Formula; Symmetry; Method; Second-order elastic constant C33 [GPa]; Second-order elastic constant C44 [GPa]; ν_H
rhombohedral Te2As2Se; R-3m; rVV10; 43.14; 20.69; 0.251